Calculated properties

When ZnHfN2 (P3m1) is calculated with a search for hops corrected in HSE06 (with a learned potential, which alone relaxed some or all structures), the HSE06 migration barrier of interstitial Cu along the lowest-energy path is 0.775 eV.